Calculated properties

Formula	Space group	Case	Functional	Remark	Result
ordered Ga₀.₈₇₅Al₀.₁₂₅As	F4̄3m	Rh on the Al site (RhAl), ordered alloy	HSE	spin-orbit coupling matters here, and is left out; less sure for a partly filled d or f shell; a charge may not be stable	transition level above valence band (-1/-2) 1.43 eV; transition level below conduction band (-1/-2) 0.05 eV
Mn on B's site in free-standing monolayer h-BN	-	-	HSE	such values missed their lab check	transition level above valence band (+1/0) 0.62 eV; transition level relative to the vacuum level (+1/0) -5.95 eV; transition level above valence band (0/-1) 3.36 eV; transition level relative to the vacuum level (0/-1) -3.20 eV
cubic Sc₂O₃	Ia3̄	N on the O site (NO), μ_tot(q = +4) = 1 μB, μ_tot(q = +3) = 2 μB, q = +4 in a metastable atomic configuration	HISS	may be a broken-symmetry spin state; one charge is never the lowest (negative U); an unsure charge correction; the host itself traps this carrier about as well; this method missed its lab check	transition level above valence band (+4/+3) 0.45 eV; transition level below conduction band (+4/+3) 6.21 eV
luzonite Ga₀.₇₅Al₀.₂₅As	-	Au on the Ga site (AuGa), ordered alloy	DD-RSH-CAM	not converged with the cell's size; spin-orbit coupling matters here, and is left out; less sure for a partly filled d or f shell; a lower state may be missing	transition level above valence band (0/-1) 0.44 eV; transition level below conduction band (0/-1) 1.45 eV
AlN	-	O–H defect pair (O_N–Hᵢ), net spin moment: 1 μB for charge +1, 0 μB for charge 0	r²SCAN	one charge is never the lowest (negative U); this method missed its lab check	transition level above valence band (+1/0) 0.97 eV; transition level below conduction band (+1/0) 3.93 eV
bixbyite In2O3	Ia-3	Mg on In's site next to a vacancy of In, on the In site with 6 O neighbours at a mean 2.18 Å and the In site with 6 O neighbours at a mean 2.19 Å, net spin 0 μB at charge -2 and 1 μB at charge -3, in a metastable form at charge -2	r²SCAN	one charge is never the lowest (negative U); the pair isn't bound at some charges; this method missed its lab check	transition level above valence band (-2/-3) 1.24 eV; transition level below conduction band (-2/-3) 0.43 eV
wurtzite BeO	-	Cr interstitial defect (Crᵢ)	DD-RSH-CAM	a lower state may be missing; less sure for a partly filled d or f shell; the carriers may be the host's own; a charge may not be stable; the host's gap may be too wide; this method missed its lab check	transition level above valence band (+4/+3) 0.31 eV; transition level below conduction band (+4/+3) 11.35 eV
HfO₂	Pca2₁	F–Y defect pair (FO–YHf), charge-state-specific ground-state geometry	r²SCAN	not checked against measurements	transition level above valence band (0/-2) 4.82 eV; pressure coefficient of the transition level's height above the valence band (0/-2) 14 meV/GPa; pressure coefficient of the transition level's depth below the conduction band (0/-2) -3 meV/GPa
YAG (Y₃Al₅O₁₂)	-	As on the Y site (AsY)	HSE	the host's gap may be too narrow	transition level above valence band (0/-2) 4.91 eV; transition level below conduction band (0/-2) 1.38 eV
HfZrO4	Pc	N on O's site next to Y on Zr's site, an ordered alloy, in its lowest form at each charge	HSE	not checked against measurements	transition level above valence band (+1/0) 2.01 eV; pressure coefficient of the transition level's height above the valence band (+1/0) -9 meV/GPa; pressure coefficient of the transition level's depth below the conduction band (+1/0) 20 meV/GPa
Mg3CdTe4	P-43m	Mo on Cd's site, an ordered alloy	HSE	spin-orbit coupling matters here, and is left out; less sure for a partly filled d or f shell; the host's gap may be too narrow	transition level above valence band (+2/+1) 0.47 eV; transition level below conduction band (+2/+1) 2.28 eV; transition level above valence band (+1/0) 1.13 eV; transition level below conduction band (+1/0) 1.62 eV; transition level above valence band (0/-1) 2.12 eV; transition level below conduction band (0/-1) 0.63 eV
GaN	-	In–vacancy defect pair (InGa–VGa), net spin moment: 3 μB for charge 0, 2 μB for charge -1	HISS	the spin is unsure; this method missed its lab check	transition level above valence band (0/-1) 1.79 eV; transition level below conduction band (0/-1) 2.26 eV
C	Fd-3m	Rh on C's site, net spin 1 μB at charge 0 and 0 μB at charge -1	HSE	the spin is unsure	transition level above valence band (0/-1) 4.20 eV; transition level below conduction band (0/-1) 1.09 eV
anatase TiO₂	-	Al–Y defect pair (AlTi–YTi), charge-state-specific ground-state geometry	DD-r2SCAN	its two charges lie on unlike sites or axes; not checked against measurements	transition level above valence band (0/-2) 1.34 eV; pressure coefficient of the transition level's height above the valence band (0/-2) -8 meV/GPa; pressure coefficient of the transition level's depth below the conduction band (0/-2) 6 meV/GPa
A-La₂O₃	-	Sb on the La site (SbLa), μ_tot(q = -1) = 1 μB, μ_tot(q = -2) = 0 μB, q = -1 in a metastable atomic configuration	DD-r2SCAN	one charge is never the lowest (negative U)	transition level above valence band (-1/-2) 3.73 eV; transition level below conduction band (-1/-2) 2.30 eV
alpha-Al₂O₃	R3̄c	S on the O site (SO)	HSE	the host's gap may be too narrow	transition level above valence band (+4/0) 2.04 eV; transition level below conduction band (+4/0) 6.08 eV
HfSiO₄	I4₁/amd	N on the O site (NO)	HSE	the host's gap may be too narrow; not checked against measurements	transition level above valence band (+4/0) 1.52 eV; transition level below conduction band (+4/0) 5.72 eV; transition level above valence band (0/-1) 2.59 eV; transition level below conduction band (0/-1) 4.65 eV
Sn atom inserted into amorphous Ta₃N₅	-	average of the lowest-energy sites of the cells	r²SCAN	not checked against measurements; a learned potential made the glass	transition level above valence band (+4/+2) 1.12 eV
ordered PbZr₀.₅Ti₀.₅O₃	R3m	vanadium on the Pb site, site 3a, first coordination shell 9 × O, average site–O distance 2.77 Å	DD-RSH-CAM	less sure for a partly filled d or f shell; a charge may not be stable; this method missed its lab check	transition level above valence band (+3/+1) 1.70 eV; transition level below conduction band (+3/+1) 2.71 eV; transition level above valence band (+1/0) 2.57 eV; transition level below conduction band (+1/0) 1.85 eV
4H-SiC	P63mc	Sc on Si's site next to interstitial C, on the quasi-cubic site of Si, net spin 0 μB at charge +3 and 1 μB at charge +2	HSE	the same atoms are lower as another defect; one charge is never the lowest (negative U); an unsure charge correction	transition level above valence band (+3/+2) 0.28 eV; transition level below conduction band (+3/+2) 2.86 eV
zinc-blende BP	F-43m	Er on B's site	G0W0 from r2SCAN + r2SCAN relaxation energies	not converged with the cell's size; not checked against measurements; 4f levels left out	transition level above valence band (+1/0) 0.40 eV
ordered In₀.₅Al₀.₅P	P4̄m2	Mg on the Al site (MgAl)	DD-RSH-CAM	may be too deep; this method missed its lab check	transition level above valence band (0/-1) 0.27 eV; transition level below conduction band (0/-1) 2.11 eV
ceria (CeO2)	Fm-3m	vacancy of O, net spin 1 μB at charge +1 and 2 μB at charge 0	DD-r2SCAN	-	transition level above valence band (+1/0) 3.04 eV; transition level below conduction band (+1/0) 0.56 eV
CaF₂	Fm3̄m	Au interstitial defect (Auᵢ)	r2SCAN with HSE06 band edges	a lower state may be missing; the guest may have taken a host atom's site; spin-orbit coupling matters here, and is left out; less sure for a partly filled d or f shell; an unsure finite-size correction; the carriers may be the host's own; a charge may not be stable; the host's gap may be too narrow	transition level above valence band (+3/+2) 1.73 eV; transition level below conduction band (+3/+2) 7.72 eV